DFT results

reaction Ru(CH3)Cp(CO)2* → Ru(CH2)Cp(CO)2* + H* on Ru(0001) precovered with 7.5 NH per nm², cell cross-section 1.59 nm^2 | rev-vdW-DF2 (remark: this method missed its lab check on clean surfaces' barriers; the layer has a lower arrangement that the search missed) | transition-state energy relative to the adsorbed reactant 1.02 eV | transition-state energy referenced to the vapor-phase reactant -1.15 eV | difference in gas-referenced transition-state energy between the covered and clean surfaces (covered − clean) 1.37 eV
dissociation of adsorbed MoF5 into adsorbed MoF4 and F on Al-precovered Mo(110) (14.3 Al atoms per nm²), cell cross-section 1.12 nm^2 | r2SCAN+rVV10//rev-vdW-DF2 (remark: the same calculation in rev-vdW-DF2 missed its lab check on clean surfaces' barriers; an adsorbed state may be short-lived; it may split as it lands) | transition-state energy relative to the adsorbed reactant 0.05 eV
CH3CCC(CH3)O* → CH3CCCCH3* + O* on Co/Si-terminated CoSi2(110) | r2SCAN+rVV10//rev-vdW-DF2 (remark: the same calculation in rev-vdW-DF2 missed its lab check; the saddle has no imaginary mode on a rigid slab) | transition-state energy relative to the adsorbed reactant 0.65 eV | transition-state energy referenced to the vapor-phase reactant -2.78 eV
Al(CH3)2Cl* → Al(CH3)2* + Cl* on Rh-precovered Al/Rh-terminated RhAl(110) (15.8 Rh/nm²), cell cross-section 1.01 nm^2 | optB88-vdW//rev-vdW-DF2 (remark: the same calculation in rev-vdW-DF2 missed its lab check on clean surfaces' barriers; an adsorbed state may be short-lived; it may split as it lands) | transition-state energy relative to the adsorbed reactant 0.21 eV
scission of surface-bound CH3C(C)NH into surface-bound CH3CNH and a carbon adatom on Pt(111) | r2SCAN+rVV10//rev-vdW-DF2 (remark: the same calculation in rev-vdW-DF2 missed its lab check) | transition-state energy relative to the adsorbed reactant 0.91 eV
CO2(ads) → CO(ads) + O(ads) on Al-terminated NiAl(100) | r2SCAN+rVV10//rev-vdW-DF2 (remark: the same calculation in rev-vdW-DF2 missed its lab check) | transition-state energy relative to the adsorbed reactant 0.73 eV | transition-state energy referenced to the vapor-phase reactant -1.67 eV
reaction HfH(Cp)* → Hf(Cp)* + H* on Hf/N-terminated HfN(100) | RPBE//rev-vdW-DF2 | transition-state energy relative to the adsorbed reactant 0.88 eV
SiH2I2* ⟶ SiHI2* + H* on a 10.1 nm⁻² F-precovered, Si-terminated RhSi(011) surface (MnP type, b < a < c), cell cross-section 1.58 nm^2 | RPBE//rev-vdW-DF2 (remark: the surface itself rearranges; the layer rearranges into a lower form than its reference; the layer has a lower arrangement that the search missed; the barrier may be too high, as the path starts above the reactants' lowest state; counts from the reactant's rearranged layer; the top may be too high, as its layer is in a higher form than the reactant's; may include a further rebuilding of the surface) | transition-state energy relative to the adsorbed reactant 2.60 eV
reaction MoH2(cyclo[CCHCHCHCH])(Cp)* → MoH2(Cp)* + cyclo[CCHCHCHCH]* on Si-terminated hexagonal MoSi2(10-11) | RPBE//rev-vdW-DF2 | transition-state energy relative to the adsorbed reactant 0.19 eV
Al(CH3)2Cl(ads) → Al(CH3)2(ads) + Cl(ads) on θ-CuAl2(001) (Al termination, I precoverage 6.8 nm⁻²), cell cross-section 1.46 nm^2 | rev-vdW-DF2 (remark: this method missed its lab check on clean surfaces' barriers; the saddle has no imaginary mode on a rigid slab; the surface itself rearranges) | transition-state energy relative to the adsorbed reactant 0.72 eV
reaction Rh(C2H4)2(acac)* → Rh(C2H4)2* + acac* on Rh(211) precovered with 11.2 H per nm², 1.78 nm² cell, acac: acetylacetonate | r2SCAN+rVV10//rev-vdW-DF2 (remark: the same calculation in rev-vdW-DF2 missed its lab check on clean surfaces' barriers; the slab's lower magnetic state isn't used) | transition-state energy relative to the adsorbed reactant 0.56 eV | transition-state energy referenced to the vapor-phase reactant -2.13 eV | difference in gas-referenced transition-state energy between the covered and clean surfaces (covered − clean) 0.72 eV
CH3CCH* → CH2CCH* + H* on Al/Cu-terminated η2-CuAl(001) (axes b < c < a) | rev-vdW-DF2 (remark: this method missed its lab check; the barrier may be too low, as DFT didn't follow the whole path) | transition-state energy relative to the adsorbed reactant 1.21 eV | transition-state energy referenced to the vapor-phase reactant -0.73 eV
reaction Ti(N(CH3)2)3(Cp)* → Ti(cyclo[CCHCHCHCH])(N(CH3)2)3* + H* on Si-terminated C54-TiSi2(111) precovered with 13.2 H per nm², cell cross-section 1.82 nm^2 | optB88-vdW//rev-vdW-DF2 (remark: the same calculation in rev-vdW-DF2 missed its lab check on clean surfaces' barriers; the surface itself rearranges; the layer rearranges into a lower form than its reference; the layer has a lower arrangement that the search missed; counts from the reactant's rearranged layer; the top may be too high, as its layer is in a higher form than the reactant's; the search may have missed a lower arrangement of the layer; may include a further rebuilding of the surface) | transition-state energy relative to the adsorbed reactant 1.31 eV
the reaction H2O* → OH* + H* on Ir(111) precovered with 1.9 (Cp) per nm², 1.61 nm² cell | RPBE//rev-vdW-DF2 (remark: the layer rearranges into a lower form than its reference; the layer has a lower arrangement that the search missed; counts from the reactant's rearranged layer; the top may be too high, as its layer is in a higher form than the reactant's) | transition-state energy relative to the adsorbed reactant 0.73 eV
CNH2(ads) → CNH(ads) + H(ads) on Si-terminated Mo5Si3(110) | r2SCAN+rVV10//rev-vdW-DF2 (remark: the same calculation in rev-vdW-DF2 missed its lab check) | transition-state energy relative to the adsorbed reactant 1.59 eV
SiCl3–H bond-breaking step SiHCl3* → SiCl3* + H* on Si-terminated NbSi2(10-12) with 3.9 CH3O nm⁻² preadsorbed, cell cross-section 1.53 nm^2 | rev-vdW-DF2 (remark: this method missed its lab check on clean surfaces' barriers; it may split as it lands; the saddle is mainly another motion than the bond's breaking) | transition-state energy relative to the adsorbed reactant 0.26 eV